{"formula": "FeRh2Ge", "case": "(100) thin film, ~8 Å thick, indexed on the ordered crystal's axes, outermost Fe replaced by Mn", "xc": "HSE12", "net magnetic moment [μB/atom]": 1.22}
{"formula": "TlCrBF6", "sg": "P1", "xc": "HSE", "net magnetic moment [μB/atom]": 0.44}
{"formula": "Ca2Ru3O8", "sg": "C2/m", "case": "(110) surface, 5.0 Å film", "xc": "r²SCAN", "net magnetic moment [μB/atom]": 0.15}
{"formula": "Ca2Mn3NiAs4", "sg": "P-4m2", "xc": "r²SCAN", "net magnetic moment [μB/atom]": 1.28}